Calculated properties

r2SCAN+rVV10 run on BaAgAuTe2 in Pnma finished: net spin moment = 0.00 μB per atom